## BaBeSi2O6 [P21]
r2SCAN meta-GGA results
formation enthalpy: -3.13 eV atom⁻¹

## HfTiFe4 [F-43m], double counting: fixed, kelvin: 600
PBEsol+DMFT at 600 K with a fixed double counting results
percentage of magnetic-ion-derived states at the poorer edge of the DMFT gap E_g, reported as 0 if E_g is zero or set by a wide band: 0.0 %